According to r²SCAN+rVV10, a surface Hf atom (bonded to 6 O, and to F of the adsorbate; 3.3 Å below the adsorbate-free surface's top heavy atom; one of 2 alike) beside reacted F2 (split into 2 × F (on Hf)) on amorphous HfO2 with 6.7 OH per nm² (coverage 0.84 per nm²) (remark: one small patch, and a learned potential made the glass; other products may be lower) has a minimum bond distance r_min(Hf–O) of 2.02 Å, a longest Hf–O bond length of 2.25 Å and a substrate–adsorbate bond distance d(Hf–F) of 2.14 Å.
According to rev-vdW-DF2, HCO adsorbed on Mo(110) precovered with 7.1 F per nm² (1.12 nm² cell) (remark: this method missed its lab check on clean surfaces; the layer rearranges into a higher form than its reference, and a lower one may exist) has a ΔEf (vs. CH₄(g), H₂O(g), H₂(g)) of 0.67 eV and an E_ads − E_ads(clean surface), positive if weaker of 0.48 eV.
According to binary-encounter-Bethe (BEB) theory on Hartree-Fock orbitals with an ωB97M-V threshold, gaseous [CuCl]2 (name: copper monochloride dimer) (remark: not checked against measurements; Hartree-Fock's electronic state may differ from DFT's) has a σ_max (total electron-impact ionization) of 11.3 Å² and an electron energy E_max at peak ionization cross section of 104 eV.
According to r²SCAN+rVV10, the reaction HCOOH → O2CH* + H* (by O-H scission) on bare Cu(111) surface (slab cell with a surface area of 0.88 nm²) (remark: this method missed its lab check on barriers) has a reaction barrier from the adsorbed state of 0.60 eV and a transition-state energy referenced to the reactants at infinite separation of 0.00 eV.